Q: What does r2SCAN meta-GGA give for AlSi4C4N (Cmc21, orthorhombic) (anion: C)?
A: The hydrolysis reaction energy ΔE for CH4 generation is -2.37 eV per H₂O.